Computed values

At the r2SCAN ΔSCF level, an In atom (neighbours O at 2.01, 2.07, 2.08 and 2.13 Å; nearest metal In at 3.42 Å; 2.41 Å from the defect) at an O vacancy (charge +2; the missing O was bonded to 4 In; nearest metals In at 2.4 Å, In at 2.4 Å, In at 2.6 Å, In at 2.7 Å and In at 3.6 Å) in amorphous ternary oxide containing indium and zinc in a mole ratio of 5 to 1 (remark: not checked against measurements; a learned potential made the glass; without the cell's charged background, about 0.2 eV higher per unit of positive charge) shows a ΔBE(In 3d) relative to the In mean in the defect-free film of 0.42 eV.

According to LAK ΔSCF on r2SCAN geometries, an In atom (with a share of the trapped electrons; neighbours O at 2.17, 2.19, 2.20 and 2.39 Å; nearest metal In at 2.97 Å; 1.95 Å from the defect) at an O vacancy with one H 3.6 Å away (charge -1; as H on metal; the missing O was bonded to 3 In and 1 Zn; the metals nearest to the vacant site are In at 1.7 Å, In at 2.0 Å, In at 2.3 Å, In at 3.5 Å and In at 3.9 Å) in amorphous In-Ga-Zn oxide (In:Ga:Zn = 10:1:1) (remark: not checked against measurements; a learned potential made the glass; it may ionize in a larger cell; metals trap two of the electrons, and in HSE06 such forms are almost never as stable as charge +1; without the cell's charged background, about 0.2 eV higher per unit of positive charge) has a ΔBE(In 3d) relative to the In mean in the defect-free film of -0.71 eV.

At the HSE06 ΔSCF on r2SCAN geometries level, an In atom (with a share of the trapped electrons; neighbours O at 2.14, 2.15, 2.23 and 2.41 Å; nearest metal In at 2.85 Å; 4.0 Å from the defect) at interstitial H (charge -1; as a hydroxyl; nearest metals Zn at 2.3 Å, In at 2.5 Å, Zn at 2.5 Å, In at 2.7 Å and In at 3.0 Å) in a-InGaZnO (In:Ga:Zn = 3:1:1) (remark: not checked against measurements; a learned potential made the glass; metals trap two of the electrons, and in HSE06 such forms are almost never as stable as charge +1; without the cell's charged background, about 0.2 eV higher per unit of positive charge) shows a ΔBE(In 3d) relative to the In mean in the defect-free film of -0.52 eV.

At the HSE06 ΔSCF on r2SCAN geometries level, the nearest metal to an H on metal at interstitial H (charge -1) in amorphous ternary oxide containing indium and zinc in a mole ratio of 2 to 1 (remark: not checked against measurements; a learned potential made the glass; without the cell's charged background, about 0.2 eV higher per unit of positive charge; some sites aren't minima in HSE06; some sites include a lasting rearrangement of the glass; most sites probably have a lower form) shows a mean In 3d core-level binding-energy shift over 17 In sites (relative to the In mean in the defect-free film) of -0.09 eV, an In 3d XPS binding-energy shift from the element's average in the defect-free film (lowest of 17 sites occupied by In) of -0.48 eV, an Eb(In 3d, highest of 17 In sites) − Eb(In 3d, defect-free film mean) of 0.28 eV, a chemical shift of the In 3d binding energy with respect to its average in the defect-free film, averaged over the 3 In atoms bound to 4 O and 1 H of 0.02 eV and a chemical shift of the In 3d binding energy with respect to its average in the defect-free film, averaged over the 14 In atoms bound to 5 O and 1 H of -0.11 eV.

At the PBEsol ΔSCF on HSE06 geometries level, an In atom (bonded to 5 O at 2.08 to 2.26 Å; 5.6 Å from the defect's centre; 1.1 Å into the amorphous InGaZnO4 from the interface) at an O vacancy with added H (charge +3; 0.4 Å into the amorphous InGaZnO4 from the interface) in a stack of amorphous Al2O3 on amorphous InGaZnO4 (remark: atoms' shifts narrowly missed their lab check; one small model of the interface; includes a wider rearrangement of the stack; an unsure alignment; atoms move off their sites; the passivant doesn't stay bonded at the defect) shows an In 3d BE shift vs. the same atom without the defect of 0.64 eV, an In 3d core-level shift in the initial-state approximation, with respect to the same atom in the absence of the defect of 0.77 eV and a final-state component of the In 3d CLS vs. the same atom in the defect-free cell of -0.13 eV.

At the LAK ΔSCF on r2SCAN geometries level, an In atom (neighbours O at 2.07, 2.08, 2.17, 2.17 and 2.44 Å; nearest metal Ga at 3.00 Å) in amorphous In-Ga-Zn oxide (In:Ga:Zn = 4:1:1) (defect-free, quenched sample 6) (remark: not checked against measurements; a learned potential made the glass) shows a ΔBE(In 3d) relative to the In mean in the defect-free film of 0.36 eV.

According to r2SCAN ΔSCF, a metal with a share of the trapped electrons at interstitial H (charge -1; with two electrons trapped on metals) in amorphous InGaZnO4 of low density (4.75 g/cm³) (remark: not checked against measurements; a learned potential made the glass; without the cell's charged background, about 0.2 eV higher per unit of positive charge; some sites may ionize in a larger cell; some sites include a lasting rearrangement of the glass; most sites are probably less stable than at charge +1) has a mean In 3d core-level binding-energy shift over 33 In sites (relative to the In mean in the defect-free film) of -0.58 eV, an In 3d XPS binding-energy shift from the element's average in the defect-free film (lowest of 33 sites occupied by In) of -1.55 eV, an Eb(In 3d, highest of 33 In sites) − Eb(In 3d, defect-free film mean) of 0.01 eV and an average In 3d binding energy shift of the 18 In atoms coordinated by 3 O, with respect to the In average in the defect-free film of -0.56 eV.

At the LAK ΔSCF on r2SCAN geometries level, an In atom (with a share of the trapped electrons; neighbours O at 2.18, 2.18 and 2.24 Å; nearest metal Zn at 2.56 Å; 1.91 Å from the defect) at an O vacancy holding one H (charge -1; as H on metal; the missing O was bonded to 2 In and 2 Zn; nearest metals Zn at 1.9 Å, In at 1.9 Å, Zn at 2.4 Å, In at 2.6 Å and Zn at 3.0 Å) in amorphous ternary oxide containing indium and zinc in a mole ratio of 1 to 2 (remark: not checked against measurements; a learned potential made the glass; it may ionize in a larger cell; metals trap two of the electrons, and in HSE06 such forms are almost never as stable as charge +1; without the cell's charged background, about 0.2 eV higher per unit of positive charge) shows a ΔBE(In 3d) relative to the In mean in the defect-free film of -0.45 eV.

At the HSE06 ΔSCF on r2SCAN geometries level, an In atom (neighbours O at 2.02, 2.05, 2.06 and 2.10 Å; nearest metal In at 3.20 Å; 2.22 Å from the defect) at an O vacancy (charge +2; the missing O was bonded to 3 In; nearest metals In at 2.2 Å, In at 2.4 Å, In at 2.6 Å, In at 3.0 Å and In at 3.4 Å) in amorphous In2O3 (remark: not checked against measurements; a learned potential made the glass; without the cell's charged background, about 0.2 eV higher per unit of positive charge) shows a ΔBE(In 3d) relative to the In mean in the defect-free film of 0.68 eV.

According to HSE06 ΔSCF, an In atom (bonded to 5 O at 2.07 to 2.26 Å and 1 Cl at 2.61 Å; bonded to the added Cl; 1.8 Å into the amorphous InGaZnO4 from the interface) at an O vacancy with added 2 Cl (charge 0; 1.9 Å into the amorphous InGaZnO4 from the interface) in a stack of simulation model 2 of a non-crystalline SiO₂ layer over non-crystalline InGaZnO₄ (remark: atoms' shifts narrowly missed their lab check; one small model of the interface; includes a wider rearrangement of the stack) has an In 3d BE shift vs. the same atom without the defect of 0.65 eV.